DFT results

crystal  symmetry  functional  bulk modulus B [GPa]
Y2NbBe4S  R3m  r²SCAN  102